[r²SCAN+rVV10] a-SiCN:H with 39 at.% H (modeled as Si36N22C28H54), reaction Si-N + HBr → Si-Br + H-N of one molecule with one Si-N bond, at one 1.77 Å bond picked as typical, with the attacked Si bonded to 3 N and 1 C, and the leaving N to 3 Si at angles of 118° and 122° to the bond, at the transition state (remark: the glass is a bond-switching model; the highest of 2 saddles): net atomic charge on the attacked Si (Bader) = 2.79 e, QTAIM charge of the leaving N atom = -1.95 e, q_Bader(Br of the molecule) = -0.71 e, AIM charge on the hydrogen atom being transferred = 0.43 e
[r²SCAN+rVV10] carbon-doped oxide (SiCOH) with one CH3 per Si (amorphous Si22C22O33H66 model), reaction Si-O + HCl → Si-Cl + H-O of one molecule with one Si-O bond, for a single Si–O bond of 1.61 Å chosen as representative, the attacked Si having 3 O and 1 C nearest neighbours and the leaving O having 2 Si subtending 149°, molecule adjacent prior to reaction (remark: the glass is a bond-switching model): net atomic charge on the attacked Si (Bader) = 3.15 e, QTAIM charge of the leaving O atom = -1.65 e, q_Bader(Cl of the molecule) = -0.42 e, AIM charge on the hydrogen atom being transferred = 0.39 e
[r²SCAN+rVV10] hydrogen-free silicon oxycarbide glass with 9 atomic percent carbon (simulated as Si42C10O64), reaction Si-O + HCl → Si-Cl + H-O of one molecule with one Si-O bond, in the transition state, for a 1.66 Å bond chosen as representative, where the Si under attack is bound to 3 O and 1 C and the departing O to 2 Si at 129° to the bond (remark: the glass is a bond-switching model): net atomic charge on the attacked Si (Bader) = 3.04 e, QTAIM charge of the leaving O atom = -1.53 e, q_Bader(Cl of the molecule) = -0.67 e, AIM charge on the hydrogen atom being transferred = 0.63 e
[r²SCAN+rVV10] amorphous Si2N2O, reaction Si-N + HF → Si-F + H-N of one molecule with one Si-N bond, at one 1.75 Å bond picked as typical, with the attacked Si bonded to 4 N, and the leaving N to 3 Si at angles of 109° and 121° to the bond, at the transition state (remark: a learned potential made the glass; the attacked bond doesn't fully break): net atomic charge on the attacked Si (Bader) = 3.10 e, QTAIM charge of the leaving N atom = -2.20 e, q_Bader(F of the molecule) = -0.82 e, AIM charge on the hydrogen atom being transferred = 0.65 e